amorphous LaAlO3, Ge on Al's site, mean over sites by r2SCAN (remark: the same calculation in HSE06 failed its lab check; a learned potential made the glass) -> donor level (0/1+) above Ev 3.55 eV, acceptor level (1-/0) above Ev 1.93 eV, transition level (1-/1+) above Ev 2.74 eV
La-doped HfO2 glass (8 cation % La) by r²SCAN+rVV10 (remark: a learned potential made the glass) -> electronic dielectric constant 4.43, ε(0) 21.6
(Ta0.55Nb0.45)2O5 glass by r²SCAN+rVV10 (remark: a learned potential made the glass; the cells have voids) -> amorphous limit of thermal conductivity (Cahill–Pohl) at 300 K 0.72 W/(m·K), Cahill–Pohl κ_min(T → ∞) 0.77 W/(m·K), P-wave velocity VP 3.99 km s⁻¹, transverse sound velocity 2.22 km s⁻¹
amorphous Si57B31Al12 oxynitride with 57% N by r²SCAN+rVV10 (remark: a learned potential made the glass) -> isochoric specific heat capacity from harmonic phonons at 500 K 1.03 J g⁻¹ K⁻¹, isochoric specific heat capacity from harmonic phonons at 600 K 1.12 J g⁻¹ K⁻¹
Si26.7Ba7.6La3.8O51.9N9.9 glass by r²SCAN+rVV10 (remark: a learned potential made the glass; this method failed its lab check; its conductivities tend to be low) -> Allen–Feldman κ at 100 K 0.351 W/(m·K), Allen–Feldman κ at 150 K 0.471 W/(m·K), Allen–Feldman κ at 200 K 0.557 W/(m·K), Allen–Feldman κ at 250 K 0.619 W/(m·K), Allen–Feldman κ at 400 K 0.731 W/(m·K), Allen–Feldman κ at 500 K 0.771 W/(m·K)
Sn25.3Ge5.2Zn4.2O65.3 glass by r2SCAN (remark: a learned potential made the glass) -> εs 14.995
glassy iron-titanium-phosphorus (69 at.% Fe, 14 at.% Ti and 17 at.% P) by r2SCAN (remark: a learned potential made the glass; some cells are partly ordered) -> ρ 6.69 g/cm^3
Si28.9Sc7.7O51.3N12 glass by a learned potential -> ρ 2.659 g/cm^3, atomic number density 74.538 atoms/nm³, mean coordination number (CN) of cations 4.279
Zn15.4In10.3Sn9.4Mg7.7O57.3 glass by r²SCAN+rVV10 (remark: a learned potential made the glass) -> ⟨Z*⟩ of In 3.19 e, ⟨Z*⟩ of Mg 2.07 e, ⟨Z*⟩ of O -2.05 e, ⟨Z*⟩ of Sn 3.88 e, ⟨Z*⟩ of Zn 2.10 e
Zr18.6Si12.5La2.7O66.2 glass by r²SCAN+rVV10 (remark: a learned potential made the glass) -> electronic dielectric constant 3.71, ε(0) 16.3
amorphous Si64H36 at 1.839 g/cm³ by r²SCAN+rVV10 (remark: a learned potential made the glass) -> elastic modulus (E) 53.061 GPa, mean coordination 4.000, mean bond distance 2.344 Å, formation energy 0.175 eV per atom, p 0.699 GPa
Zr-doped Ta2O5 glass (8 cation % Zr) by r2SCAN (remark: a learned potential made the glass) -> εs 19.132
amorphous Hf68Al20Zr12 oxynitride with 28% N by r²SCAN+rVV10 (remark: a learned potential made the glass; this method failed its lab check; its conductivities tend to be low) -> Allen–Feldman κ at 100 K 0.392 W/(m·K), Allen–Feldman κ at 150 K 0.546 W/(m·K), Allen–Feldman κ at 200 K 0.668 W/(m·K), Allen–Feldman κ at 250 K 0.760 W/(m·K), Allen–Feldman κ at 400 K 0.915 W/(m·K), Allen–Feldman κ at 500 K 0.964 W/(m·K)
tin-germanium-selenium glass (5 at.% Sn, 38 at.% Ge and 57 at.% Se) by r²SCAN+rVV10 (remark: a learned potential made the glass) -> isochoric specific heat capacity from harmonic phonons at 100 K 0.223 J g⁻¹ K⁻¹, isochoric specific heat capacity from harmonic phonons at 150 K 0.265 J g⁻¹ K⁻¹, isochoric specific heat capacity from harmonic phonons at 200 K 0.285 J g⁻¹ K⁻¹, isochoric specific heat capacity from harmonic phonons at 250 K 0.296 J g⁻¹ K⁻¹, isochoric specific heat capacity from harmonic phonons at 300 K 0.302 J g⁻¹ K⁻¹, isochoric specific heat capacity from harmonic phonons at 400 K 0.309 J g⁻¹ K⁻¹
Al13.7Hf12.3Ta8.2O65.8 glass by r²SCAN+rVV10 (remark: a learned potential made the glass) -> electronic dielectric constant 3.86, ε(0) 15.8
glassy tantalum-niobium-aluminum (59 at.% Ta, 23 at.% Nb and 18 at.% Al) by r2SCAN (remark: a learned potential made the glass; some cells are partly ordered; this method failed its lab check) -> κ_total(100 K) 2.02 W/(m·K), κ_total(150 K) 2.89 W/(m·K), κ_total(200 K) 3.74 W/(m·K), κ_total(250 K) 4.59 W/(m·K), κ_total(400 K) 7.14 W/(m·K), κ_total(500 K) 8.84 W/(m·K)
Si20.6Sr13.2Zr7.4O38.2N20.6 glass by r²SCAN with HSE06's shift (remark: a learned potential made the glass) -> calculated Tauc gap energy ET 3.940 eV, index of refraction (n) for 633 nm light 1.910
tin-germanium-selenium glass (12 at.% Sn, 16 at.% Ge and 72 at.% Se) by r²SCAN+rVV10 (remark: a learned potential made the glass) -> isochoric specific heat capacity from harmonic phonons at 500 K 0.296 J g⁻¹ K⁻¹, isochoric specific heat capacity from harmonic phonons at 600 K 0.297 J g⁻¹ K⁻¹
amorphous Si56N44 at 2.637 g/cm³ by r²SCAN+rVV10 (remark: a learned potential made the glass) -> isochoric specific heat capacity from harmonic phonons at 100 K 0.195 J g⁻¹ K⁻¹, isochoric specific heat capacity from harmonic phonons at 150 K 0.356 J g⁻¹ K⁻¹, isochoric specific heat capacity from harmonic phonons at 200 K 0.496 J g⁻¹ K⁻¹, isochoric specific heat capacity from harmonic phonons at 250 K 0.613 J g⁻¹ K⁻¹, isochoric specific heat capacity from harmonic phonons at 300 K 0.707 J g⁻¹ K⁻¹, isochoric specific heat capacity from harmonic phonons at 400 K 0.842 J g⁻¹ K⁻¹
amorphous Fe42B33Co25 by r2SCAN (remark: a learned potential made the glass) -> isochoric specific heat capacity from harmonic phonons at 500 K 0.551 J g⁻¹ K⁻¹, isochoric specific heat capacity from harmonic phonons at 600 K 0.564 J g⁻¹ K⁻¹
Hf24.3Si7.2Zr4.7O46.6N17.2 glass by r²SCAN+rVV10 (remark: a learned potential made the glass) -> ρ 7.893 g/cm^3, elastic modulus (E) 153.240 GPa, cation coordination number (mean) 5.685, mean bond distance 2.065 Å, formation energy -2.981 eV per atom
silicon-carbon-oxygen-hydrogen glass (24 at.% Si, 52 at.% C, 5 at.% O and 19 at.% H, ρ = 2.405 g/cm³) by r²SCAN+rVV10 (remark: a learned potential made the glass) -> isochoric specific heat capacity from harmonic phonons at 500 K 1.18 J g⁻¹ K⁻¹, isochoric specific heat capacity from harmonic phonons at 600 K 1.30 J g⁻¹ K⁻¹
silicon-tellurium-selenium glass (11 at.% Si, 8 at.% Te and 81 at.% Se) by r²SCAN with HSE06's shift (remark: a learned potential made the glass; this method failed a lab check: Tauc gap, between like materials) -> calculated Tauc gap energy ET 1.377 eV
HZO glass (Hf:Zr = 65:35) by r²SCAN+rVV10 (remark: a learned potential made the glass) -> isochoric specific heat capacity from harmonic phonons at 100 K 0.130 J g⁻¹ K⁻¹, isochoric specific heat capacity from harmonic phonons at 150 K 0.196 J g⁻¹ K⁻¹, isochoric specific heat capacity from harmonic phonons at 200 K 0.248 J g⁻¹ K⁻¹, isochoric specific heat capacity from harmonic phonons at 250 K 0.287 J g⁻¹ K⁻¹, isochoric specific heat capacity from harmonic phonons at 300 K 0.315 J g⁻¹ K⁻¹, isochoric specific heat capacity from harmonic phonons at 400 K 0.351 J g⁻¹ K⁻¹